Simulation summary

* amorphous InGaZnO4, O atom (bonded to 1 In, 2 Ga and 1 Zn; to 1 In, 1 Ga and 1 Zn without the defect; 2.64 Å from the defect) at interstitial H (charge -1; as H on metal; nearest metals Ga at 1.5 Å, Zn at 2.3 Å, Ga at 2.5 Å, Ga at 2.9 Å and Zn at 3.0 Å): DFT-r2SCAN (remark: not checked against measurements; a learned potential made the glass; the structure isn't a minimum in HSE06; usually not the lowest form at this charge; without the cell's charged background, about 0.2 eV higher per unit of positive charge; with the core hole its sign may differ) initial-state O 1s binding-energy shift (relative to its element's mean in the defect-free film) -0.10 eV, initial-state O 1s binding-energy shift (relative to the same atom without the defect) -0.10 eV